Simulation summary

| compound | space group | case | method | result |
|---|---|---|---|---|
| PrCd2 | - | (10-10) film, about 9 Å thick, with Pb for the outermost Cd | DFT-PBEsol | workfunction 4.28 eV |
| triclinic V2AgO6 | P-1 | neutral antisite vanadium on the silver sublattice, periodic cell with 36 atoms | MS1 | total spin moment ms of the cell 0.000 Bohr magnetons; maximum spin magnetic moment on a single atom 0.307 Bohr magnetons |